First-principles data

Compound; Space group; experiment; Method; Remark; Calculated bandgap [eV]
Zr3As2; Pnma; -; r2SCAN; -; 0.00
YSc3O6; Ia-3; -; HSE06; -; 5.41
rhombohedral Li4Fe3GaO8; R-3m, rhombohedral; -; r²SCANh; -; 2.21
orthorhombic Ti5Co; Cmcm, orthorhombic; -; r2SCAN; -; 0.00
orthorhombic BiSb3Se6; Pmc21, orthorhombic; -; G0W0 with spin-orbit coupling; -; 1.24
tetragonal Ag2GaBSe4; I-4, tetragonal; -; G0W0 with spin-orbit coupling; -; 1.96
half-Heusler TiRhSb; -; -; r²SCANh; -; 1.50
orthorhombic Lu6Ni2Ga; Immm, orthorhombic; -; r2SCAN; -; 0.00
monoclinic (C5H9N2)(HF2); P21/m, monoclinic; -; HSE06; -; 5.26
monoclinic Rb2AsS3; C2/m, monoclinic; -; r2SCAN; -; 2.28
tetragonal Fe2Ni3; I4/mmm, tetragonal; -; r2SCAN; -; 0.00
stannite-type Cu2MgSnS4; -; band gap = 1.6 eV; HSEsol; -; 1.59
triclinic SrSi7P10; P1, triclinic; -; DD-r²SCANH with spin-orbit coupling; -; 1.43
spinel Y2MgS4; Fd-3m, cubic; Y2MgS4 (phase not stated): band gap = 2.38 eV (monoclinic); HSE06; -; 2.76
triclinic CuV3O8; P-1, triclinic; -; r²SCAN+U; -; 1.07
SmCrTeO6; P-31c; -; HSE06; 4f levels left out; 4.58